DFT results

bixbyite diindium trioxide (Ia-3), substitutional K on the In site, indium site of S6 point symmetry, defect with charge -2 e by r2SCAN (remark: rough, as an atom is too loosely held to be harmonic) → K self-force constant along the softest principal axis 3.3 eV/Å², intermediate principal value of the onsite force-constant tensor Φii of the potassium atom 9.2 eV/Å², on-site force constant of K along the stiffest direction 9.2 eV/Å²